Simulation summary

We ran r2SCAN shifted to the HSE06 gap + spin-orbit coupling on orthorhombic Sr₃PbBr₈ (C222, No. 21) and found that its refractive index at 589 nm (along a) is 1.83, its refractive index at 589 nm (along b) is 1.85 and its refractive index at 589 nm (along c) is 1.87.

We ran r2SCAN shifted to the HSE06 gap on CaFeB14 (Imma) and found that its refractive index at 589 nm (along a) is 3.96, its refractive index at 589 nm (along b) is 4.56 and its refractive index at 589 nm (along c) is 3.72.